{"formula": "L12 FePd3", "sg": "Pm-3m", "case": "at 5 GPa", "lab value": "FePd3 (Pm-3m) at ambient pressure: band gap 0 eV (a metal, no gap)", "xc": "HSEsol", "calculated VBM–CBM gap [eV]": 0.00}